Simulation summary

DD-PBE0 on HSE06 geometries predicts that a complex of S replacing C and Ti replacing Si (SC–TiSi) in 4H-silicon carbide (4H polytype, charge +1, spin 1/2, on the quasi-cubic site of C and the quasi-cubic site of Si, about Cs symmetry, nucleus: Si with 4 C at 1.83 to 1.91 Å, 3.23 Å from the atom with the most spin, mean of 2 alike) (remark: not fully relaxed) has a Voronoi spin population of the atom of 0.006 electrons.
DFT-HSE06 gives Mn replacing Zr (MnZr) in baddeleyite (zirconia) (charge +2, spin 1/2, about C1 symmetry, nucleus: Zr with 7 O at 2.03 to 2.33 Å, 3.94 Å from the atom with the most spin) (remark: the ground state is unsure; may be spin-contaminated) a Voronoi spin population of the atom of 0.022 electrons, a s-projected spin magnetization within the atom's PAW sphere of 0.004 electrons, a PAW-sphere p spin population of the atom of 0.001 electrons and a d-projected spin magnetization within the atom's PAW sphere of 0.015 electrons.
r2SCAN on HSE06 geometries predicts that Pb replacing Hf (PbHf) in baddeleyite-type hafnium oxide (charge -1, spin 1/2, about C1 symmetry, nucleus: Hf with 7 O at 1.99 to 2.25 Å, 3.93 Å from the atom with the most spin) (remark: this charge is never the stable one) has a Voronoi spin population of the atom of 0.008 electrons.
DD-PBE0 on HSE06 geometries gives a complex of C replacing Si and Ti replacing Si (CSi–TiSi) in β-silicon nitride (charge +1, spin 1/2, about C1 symmetry, nucleus: Si with 4 N at 1.72 to 1.73 Å, 1.72 Å from the atom with the most spin, the higher in isotropic coupling's size of 2 such) a Voronoi spin population of the atom of 0.008 electrons.
r2SCAN on HSE06 geometries predicts that a complex of F replacing O and N replacing O (FO–NO) in θ-alumina [C2/m, no. 12] (charge +1, spin 1/2, on the O site with 3 Al at a mean 1.83 Å and the O site with 3 Al at a mean 1.79 Å, about C1 symmetry, nucleus: Al with 4 O at 1.86 to 1.99 Å and 1 N at 1.88 Å, 1.88 Å from the atom with the most spin) has a Voronoi spin population of the atom of -0.002 electrons.
DFT-HSE06 predicts that a complex of Ge replacing La and an O vacancy (GeLa–VO) in A-lanthanum oxide (charge 0, spin 1/2, on the O site with 4 La at a mean 2.39 Å, about Cs symmetry, nucleus: La with 7 O at 2.34 to 2.94 Å, 3.89 Å from the atom with the most spin, mean of 2 alike) (remark: this charge is never the stable one) has a Voronoi spin population of the atom of 0.015 electrons, a PAW-sphere p spin population of the atom of 0.001 electrons, a d-projected spin magnetization within the atom's PAW sphere of 0.004 electrons and a f component of the site's PAW-sphere spin magnetisation of 0.001 electrons.
r2SCAN on HSE06 geometries gives Ga on Si's site next to interstitial Co in diamond cubic Si [Fd-3m] (charge 0, spin 1, about C3v symmetry, nucleus: Si with 4 Si at 2.35 to 2.36 Å, 4.52 Å from the atom with the most spin, mean of 3 alike) a Voronoi spin population of the atom of 0.007 electrons.
r2SCAN on HSE06 geometries predicts that a complex of La replacing Hf and an O vacancy (LaHf–VO) in hafnon (hafnium silicate) (charge 0, spin 1/2, about Cs symmetry, nucleus: Si with 3 O at 1.61 to 1.62 Å, with the most spin) (remark: this charge is never the stable one) has a Voronoi spin population of the atom of 0.549 electrons.
DD-PBE0 on HSE06 geometries gives a complex of C replacing N and C replacing N (CN–CN) in sinoite (disilicon dinitride oxide) (charge -1, spin 1/2, about C1 symmetry, nucleus: Si with 1 O at 1.64 Å, 1 N at 1.75 Å and 2 C at 1.75 to 1.80 Å, 1.8 Å from the atom with the most spin) a Voronoi spin population of the atom of -0.005 electrons.
PBEsol on HSE06 geometries predicts that a complex of S at a substitutional site and Si at a substitutional site (SGe–SiGe) in diamond-cubic germanium (at the measured lattice, charge +1, spin 1/2, about Cs symmetry, nucleus: Ge with 4 Ge at 2.44 to 2.45 Å, 3.92 Å from the atom with the most spin, mean of 2 alike) has a Voronoi spin population of the atom of 0.022 electrons.
r2SCAN on HSE06 geometries predicts that a complex of Ta replacing Hf and an O vacancy (TaHf–VO) in HZO [Pc, no. 7] (polar orthorhombic phase, Hf and Zr in alternate (001) planes, charge -2, spin 1/2, on the O site with 1 Hf and 2 Zr at a mean 2.11 Å, about C1 symmetry, nucleus: Zr with 6 O at 2.16 to 2.46 Å and 1 Ta at 2.83 Å, 2.83 Å from the atom with the most spin) has a Voronoi spin population of the atom of 0.094 electrons.
PBEsol on HSE06 geometries gives a complex of N replacing P and H in an interstitial position (N$_{P}$–H$_{i}$) in 3C-gallium phosphide (charge 0, spin 1/2, about C3v symmetry, nucleus: Ga with 4 P at 2.35 to 2.36 Å, 3.7 Å from the atom with the most spin, mean of 3 alike) a Voronoi spin population of the atom of 0.024 electrons.
r2SCAN on HSE06 geometries predicts that Cr replacing Ge (CrGe) in rutile germanium dioxide [P4$_2$/mnm, no. 136] (charge 0, spin 1, about D2h symmetry, nucleus: Ge with 6 O at 1.86 to 1.91 Å, 2.87 Å from the atom with the most spin, mean of 2 alike) has a Voronoi spin population of the atom of 0.009 electrons.
DD-PBE0 on HSE06 geometries predicts that a complex of Te replacing As and a Ga vacancy (TeAs–VGa) in zinc-blende gallium arsenide (charge 0, spin 1, about C3v symmetry, nucleus: As with 3 Ga at 2.44 to 2.46 Å, with the most spin, mean of 3 alike) (remark: the ground state is unsure; probably depends on the cell's size) has a Voronoi spin population of the atom of 0.301 electrons.
DFT-HSE06 gives a complex of Mg replacing Al and an Al vacancy (MgAl–VAl) in wurtzite aluminum nitride (charge -1, spin 3/2, about Cs symmetry, nucleus: Mg with 4 N at 2.00 to 2.03 Å, part of the defect, 2.02 Å from the atom with the most spin) a Voronoi spin population of the atom of 0.004 electrons, a s-projected spin magnetization within the atom's PAW sphere of -0.001 electrons and a d-projected spin magnetization within the atom's PAW sphere of 0.002 electrons.
DD-PBE0 on HSE06 geometries predicts that a complex of Mg replacing Ga and Zn replacing Ga (MgGa–ZnGa) in wurtzite gallium nitride (charge 0, spin 1, about Cs symmetry, nucleus: Ga with 4 N at 1.94 to 1.95 Å, 4.91 Å from the atom with the most spin, mean of 2 alike) (remark: probably depends on the cell's size) has a Voronoi spin population of the atom of 0.001 electrons.